Calculated properties

## interstitial hydrogen in amorphous tin zinc oxide (Sn:Zn = 1:2), mean over samples
r2SCAN + transition-state theory results
remark: a learned potential made the glass; the activation energy is too high, to judge by measurements on In-Ga-Zn oxides
log10 diffusion coefficient (cm²/s) of the defect with charge +1 at T = 100 °C: -15.8
log10 diffusion coefficient (cm²/s) of the defect with charge +1 at T = 200 °C: -12.8
log10 diffusion coefficient (cm²/s) of the defect with charge +1 at T = 300 °C: -10.9
log10 diffusion coefficient (cm²/s) of the defect with charge +1 at T = 400 °C: -9.5

## H at an interstitial site in amorphous In-Hf-Zn oxide (In:Hf:Zn = 3:1:2 at. ratio), model 2 (145 atoms/cell)
HSE06 + transition-state theory with r2SCAN prefactors results
remark: a learned potential made the glass; the activation energy is too high, to judge by measurements on In-Ga-Zn oxides
log10 diffusion coefficient (cm²/s) of the defect with charge +1 at T = 100 °C: -16.5
log10 diffusion coefficient (cm²/s) of the defect with charge +1 at T = 200 °C: -13.1
log10 diffusion coefficient (cm²/s) of the defect with charge +1 at T = 300 °C: -10.9
log10 diffusion coefficient (cm²/s) of the defect with charge +1 at T = 400 °C: -9.4

## interstitial H in amorphous In-Si oxide (In:Si = 14:1), 152-atom sample no. 2
HISS + transition-state theory with r2SCAN prefactors results
remark: a learned potential made the glass; the activation energy is too high, to judge by measurements on In-Ga-Zn oxides
log10 diffusion coefficient (cm²/s) of the defect with charge +1 at T = 100 °C: -17.4
log10 diffusion coefficient (cm²/s) of the defect with charge +1 at T = 200 °C: -14.1
log10 diffusion coefficient (cm²/s) of the defect with charge +1 at T = 300 °C: -11.9
log10 diffusion coefficient (cm²/s) of the defect with charge +1 at T = 400 °C: -10.4

## an O vacancy in amorphous In-Ga oxide (In:Ga = 3:1), 180-atom sample no. 3
HISS + transition-state theory with r2SCAN prefactors results
remark: a learned potential made the glass; not checked against measurements
log₁₀(D / cm² s⁻¹) at 100 °C for EF = E_CBM, including trapping at q = 0: -19.8